DFT results

1. TaB2 (tantalum boride) (P6/mmm, no. 191), interstitial Ni diffusion: r2SCAN Bader atomic charge of nickel in the transition-state configuration -0.43 e, local magnetic moment on Ni in the transition state 0 μ_B, relaxation volume ΔV_rel at the transition state 18.0 Å³, d_min(Ni-B) at the TS 1.87 Å, d_min(Ni-Ta) at the TS 2.13 Å
2. interstitial Ni in amorphous ZnSnO3, in charge state +2, mean value across supercells: r2SCAN (remark: a learned potential made the glass) Bader atomic charge of Ni at the migration starting point 1.27 e, total magnetic moment in the initial state of migration 2 μ_B, shortest interatomic distance to Ni in the initial state of migration 1.96 Å, initial-state strain energy of the glass matrix for migration 2.62 eV
3. interstitial Ni in amorphous HfAl2O5, total cell charge -1, mean over cells of the lowest-energy site: r2SCAN (remark: a learned potential made the glass) Bader charge of Ni -0.28 e, net spin moment 1 μ_B